Calculated properties

When intermetallic PdAuSn4 (space group P4/mmm, #123) is calculated with HISS, the near-Fermi-level density of states (DOS, window half-width ≈ 0.2 eV) is 0.321 states/eV per atom.

We ran DFT (PBEsol) on intermetallic W5Mo (space group P-3m1, #164) and found that its near-Fermi-level density of states (DOS, window half-width ≈ 0.2 eV) is 0.501 states/eV per atom, its free-carrier plasma energy averaged over all directions is 7.869 eV, its ħω_p,ab is 7.864 eV, its Drude plasma frequency for light polarized along c is 7.878 eV, its ρ × λ (directional average) is 7.582 10⁻¹⁶ Ω m² and its basal-plane resistivity scaling figure of merit (ρ_0λ) is 7.643 10⁻¹⁶ Ω m².

We ran r2SCAN+SOC on intermetallic HfRh2Cu (space group P4/mmm, #123) and found that its near-Fermi-level density of states (DOS, window half-width ≈ 0.2 eV) is 0.826 states/eV per atom.

We ran HSE12s on InB3Sb2As2 (space group Amm2, #38) and found that its near-Fermi-level density of states (DOS, window half-width ≈ 0.2 eV) is 0.140 states/eV per atom.